| compound | space group | system | theory | remark | result |
|---|---|---|---|---|---|
| wurtzite-type Al0.83Sc0.17N with lanthanum substituted on 2.08% of the cation sites | - | stress-free, one quasi-random Al39Sc8LaN48 cell | DFT (PBEsol) | not checked against measurements | a lattice parameter 3.201 angstrom; c lattice parameter 5.036 angstrom |
| non-crystalline SiO2 with 1 mol of OH per 6 mol of Si (simulation cell Si36O75H6) | - | reaction Si-O + H2O → Si-OH + H-O of one molecule with one Si-O bond, at one 1.62 Å bond picked for a low product, with the attacked Si bonded to 4 O, and the leaving O to 2 Si at an angle of 152° to the bond, in the product | r2SCAN+rVV10 | the glass is a bond-switching model | Bader atomic charge Q of the attacked silicon centre 3.26 e; q_Bader(leaving O) -1.51 e; net atomic charge of the molecule's O from Bader analysis -1.49 e; QTAIM charge of the transferred H atom 0.68 e |
| [TaO(C6H4NO2)(OH)2(H2O)](aq) | - | distorted octahedral, singlet, ligand bound by 1 carboxyl O and 1 ring N; ligand, in any protonation state: picolinate | ωB97M-V/SMD//B3LYP-D4 with no outer waters | - | Wiberg bond index (WBI) for Ta–O(carboxyl) 0.50; Ta-N(ring) bond order (Wiberg) 0.35; tantalum–oxo Wiberg bond order (WBO) 1.74; WBI of the Ta–O(hydroxide) bond 0.86; Wiberg index of the tantalum–water bond 0.20 |
| ordered In0.125Al0.875N | Cm | Mo_i, an ordered alloy, with the pure elements as reservoirs | r2SCAN with HSE06 band edges | a lower state may be missing; an unsure finite-size correction; not checked against measurements | formation energy (EF = Eg/2) 6.93 eV; ground-state defect charge for EF − EV = Eg/2 2 e |
| H-covered InN(0001)-2×2 with N adatoms | - | reaction Mg(C5H5)2(g) + H* → MgC5H5* + C5H6(g) (exchange with a surface group; the molecule's C atom bonds to the surface group's H atom, and the rest of the molecule stays on the surface) at a surface N adatom, 1.30 nm² cell | RPBE//r2SCAN+rVV10 | not checked against measurements | E_ads of the unreacted molecule (negative = bound) 0.38 eV; energy change on going from the separated reactants to the separated products 0.73 eV; energy of reaction from isolated reactants to adsorbed products, before any product desorbs 1.23 eV; energy required to desorb the gaseous product -0.51 eV |
| α-AlF3(11-20) | - | reaction Al* + pyridine(g) → Al(py)* (py = pyridine) at a top Al atom (originally bonded to 5 F), 1.39 nm² cell | RPBE//r2SCAN+rVV10 | not checked against measurements | reaction energy ΔE for taking up the ligand -1.02 eV |
| free pair of neutral phosphorus and scandium atoms | - | lowest electronic state found | scalar-relativistic r2SCAN | - | energy of the next electron configuration found above the lowest at 0.8 Å separation 0.26 eV; energy of the next electron configuration found above the lowest at 0.9 Å separation 0.64 eV; energy of the next electron configuration found above the lowest at 1 Å separation 0.54 eV; energy of the next electron configuration found above the lowest at 1.1 Å separation 0.78 eV; energy of the next electron configuration found above the lowest at 1.2 Å separation 0.26 eV; energy of the next electron configuration found above the lowest at 1.3 Å separation 0.02 eV |
| bare (110) face of tungsten | - | reaction HfCp(NMe2)3 → Hf(C5H5)(NMe2)2* + NMe2* (HfCp(NMe2)3 = (cyclopentadienyl)tris(dimethylamido)hafnium) at a full inhibitor layer of pyrrole (bound by pyrrole → C4H4N* + ½ H2; 4.7 per nm²), less one molecule per cell,, 1.48 nm² cell, gas at 10 Pa | transition-state theory on r2SCAN+rVV10 | not checked against measurements; from a constrained structure, not a true saddle; the inhibitors move aside, over an unknown barrier; with estimated vibrations | log10 of the prefactor of the reaction from the adsorbed state in s⁻¹ at 250 °C 8.2; log10(k/s⁻¹) from the adsorbed state at 250 °C -18.1 |
| [Ag(S2O3)(H2O)]- in aqueous media | - | linear, singlet, ligand bound by 1 S; ligand, in any protonation state: thiosulfate | ωB97M-V/SMD//B3LYP-D4 with no outer waters | - | Wiberg bond order of the Ag–S bond to the ligand 0.46; Wiberg index of the silver–water bond 0.15 |
| YAl3N4 | Cm | W_Al, an ordered alloy, on the 2a site with 4 N neighbours at a mean 1.96 Å | r2SCAN with HSE06 band edges | spin-orbit coupling matters here, and is left out; less sure for a partly filled d or f shell; the host's gap may be too narrow | charge-state transition level (2+/+) referenced to the VBM 2.63 eV; charge-state transition level (2+/+) under the CBM 1.08 eV |
| breaking of the Ge-Si bond in a cluster model of SiGe, GeH3-SiH3, on reaction with F⁻ in the aqueous phase | - | 3 further explicit waters, etchant at 1 mol/L, an alternative to the lowest path found, direct path with no adduct | DLPNO-CCSD(T)/CBS//B3LYP-D4 plus ωB97M-V/SMD solvation | this method missed its lab check; ωB97M-V's barriers for Ge and SiGe are far above those from measured etch rates | ΔG‡ at 25 °C (maximum rise in G from the reactants or any prior minimum) 190.9 kJ/mol |
| W(OH) + Cl⁻ channel of DEA to gaseous WCl(OH) | - | - | r2SCAN-D4//ωB97X-D3(BJ) | not checked against measurements; a ground state's spin is unsure | 0 K thermochemical limit for the reaction 1.29 eV |